Simulation summary

BaPbCu₂Te₄ (space group Imma) / OFR2 (remark: doubtful: it includes the strain energy of another functional's geometry) / mixing energy relative to BaCuTe₂ and PbCuTe₂ in the P4/nmm structure -7.028 meV per atom